Simulation summary

As1 Cd2 Cl1 (No. 156), (11-20) slab, 4.4 Å slab by PBEsol+D3(BJ) -> calculated bandgap energy 1.80 eV